non-crystalline In-Ga oxide of metal composition In:Ga = 1:5, Ga atom (bonded to 4 O; 3.89 Å from the defect) at interstitial H (charge +1; as a hydroxyl; nearest metals Ga at 2.3 Å, Ga at 2.4 Å, Ga at 2.5 Å, Ga at 2.8 Å and Ga at 3.4 Å) | DFT-r2SCAN (remark: such values missed their lab check; a learned potential made the glass; includes a lasting rearrangement of the glass) | C_Q(⁷¹Ga): 10.4 MHz | EFG tensor asymmetry: 0.81
[SbOCl2(OH)3]²⁻ dissolved in water, octahedral coordination, spin singlet | B3LYP-D4/C-PCM with no outer waters | minimum antimony-to-chlorine bond distance: 2.568 Å | Sb–Cl bond length (max): 2.578 Å | Sb–oxo bond length: 1.893 Å | minimum Sb–OH bond distance: 2.024 Å | largest Sb–O(hydroxido) bond distance: 2.036 Å
the gas-phase reaction RhH(PF3)4 → RhH(PF3)3 + PF3 | a collision-limit estimate on r²SCAN-D4//PBE0-D3(BJ) with Lindemann falloff (remark: not checked against measurements) | log10 of the upper-bound rate coefficient in s⁻¹ (300 °C, 100 Pa N2 buffer gas): 6.4
Ta_Rh in the first atomic plane of stepped Rh(211) | r²SCAN+rVV10 on rescaled rev-vdW-DF2 geometries (remark: the same calculation in rev-vdW-DF2 missed its lab check on pure metals; the slab may have a lower magnetic state) | substitution energy of Ta for Rh relative to bulk Ta and bulk Rh: -1.48 eV | segregation energy relative to the equivalent site 4.5 Å below the surface (negative if this site is favored): 0.47 eV
the gas-phase ion-pair formation e⁻ + GaH2(OiPr) → GaH2⁻ + OiPr⁺ (rearranged) + e⁻ | CCSD(T)//ωB97X-D3(BJ) (remark: not checked against measurements) | thermochemical threshold at 0 K: 8.70 eV
ligand exchange [Zn(H2O)6]²⁺ + C6H5O3⁻ ⇄ [Zn(C6H5O3)(H2O)4]⁺ + 2 H2O in aqueous medium, ligand, in any protonation state: maltolate | ωB97M-V/C-PCM//B3LYP-D4 with no outer waters (remark: the same calculation in ωB97M-V/SMD missed its lab check) | log stability constant (log₁₀ K) at 25 °C: 19.8
polar orthorhombic (Pca21) ZrO2 with Y on 6.25% of the cation sites and compensating vacancies on 1.56% of the O sites, (111) film at +2% biaxial strain, one quasi-random Zr30Y2O63 cell, single domain, axis 1 the long one and 3 along the polarization as counted from fluorite | DFT-r2SCAN (remark: not checked against measurements) | d33,f (clamped film, out-of-plane): 1.05 pm/V
CH2CN* + O* → CHCN* + OH* on W(110) | rev-vdW-DF2 | breaking C-H bond distance at the TS: 1.61 Å | dTS(H-O), forming bond: 1.10 Å | ν‡ (magnitude of the imaginary frequency, fixed slab): 536 cm-1 | net charge on the adsorbate at the saddle point (Bader partitioning): -2.28 e | ZPE correction to Ea,fwd: -0.13 eV
amorphous HfO2 with 6.7 OH per nm², carrying the product of O-H* + MoO2Cl2 → O-MoO2Cl* + HCl, reaction MoO2Cl* + H2 → MoHO2* + HCl, 1.19 nm² cell | rev-vdW-DF2//r²SCAN+rVV10 (remark: not checked against measurements; one patch of a glass that a learned potential made) | ΔE, separated reactants → separated products: 1.17 eV
silanol-terminated SiO2(101) in the α-cristobalite structure, αOH = 4.9 OH/nm² (single silanols only), reaction O-H* + SiH3(NSi2H6) → O-SiH3* + disilazane (first ligand exchange), A = 1.63 nm² per surface cell | transition-state theory on rev-vdW-DF2//r²SCAN+rVV10 (remark: r2SCAN+rVV10 missed its lab check on barriers) | log10 k (s⁻¹) for barrier crossing from the adsorbed state, 300 °C: 4.9 | log10 k (s⁻¹) for barrier crossing from the adsorbed state, 400 °C: 5.8
amorphous In-Ga-Zn oxide (In:Ga:Zn = 1:3:2), O atom (bonded to 1 Ga and 2 Zn; 2.67 Å from the defect) at an O vacancy holding one H (charge +1; as H on metal; the missing O was bonded to 1 In and 3 Ga; nearest metals Ga at 1.6 Å, Ga at 2.3 Å, In at 2.4 Å, Ga at 2.5 Å and Ga at 3.1 Å) | LAK on r²SCAN geometries (remark: such values missed their lab check; a learned potential made the glass; the sign means little, as η is near 1) | ¹⁷O quadrupolar coupling constant C_Q: -3.92 MHz
reaction Ru(Me-amd)* → Ru* + Me-amd* on Ru/Si-terminated CsCl-type RuSi(110), Me-amd: N,N'-dimethylacetamidinate | harmonic transition-state theory on optB88-vdW//rev-vdW-DF2 (remark: the same calculation in rev-vdW-DF2 missed its lab check on barriers) | log10(k1/s⁻¹), forward step, T = 200 °C: 3.7 | log10(k1/s⁻¹), forward step, T = 300 °C: 5.0 | log10(k1/s⁻¹), forward step, T = 400 °C: 5.9 | log10 of the reverse rate coefficient in s⁻¹ per surface site at 300 °C, for unit coverages of the reacting species: 8.8